Within PBE0, rhombohedral Sb2Se2Te (#160) (+3% biaxial strain in the (0001) plane, other dimensions held) (remark: doubtful: the step to a band edge, which was taken from another method's bands, may not hold here) is found to have a calculated band gap Eg of 0.7 eV. AlPO4 (I-4) was studied in GGA-PBE, where its harmonic mean of the directional hole effective masses equals 3.936 m_0. Within GGA-PBE, tetragonal WMoO6 (tungsten molybdenum oxide) (#123) (at 3 GPa) (remark: without LO-TO splitting) is found to have an ω_max(Γ) of 990 1/cm. BaSrTi2O6 (P4/mmm) (+2.4% uniaxial strain along [100]) was studied in RPBE, where its electron effective mass equals 0.61 m_0. SnWO5 (Pm) (+1.6% biaxial strain in the (001) plane) was studied in GGA-PBEsol (remark: doubtful), where its electron effective mass equals 0.56 m_0. Within r²SCAN, Hf3MoSi4 (Pm) (remark: doubtful: it includes the strain energy of another functional's geometry) is found to have a heat of formation of -0.7 eV per atom. Within LDA (VWN), trigonal MnRu2Co intermetallic (#156) is found to have a DOS near EF (about ±0.2 eV) of 1.210 states/eV per atom, an average vF of 3.225 10⁵ m/s and a largest local spin magnetic moment μ_spin of 0.000 μ_B. delta-titanium dihydride was studied in GGA-PBE, where its DOS near EF (about ±0.2 eV) equals 0.584 states/eV per atom and its average vF equals 1.880 10⁵ m/s.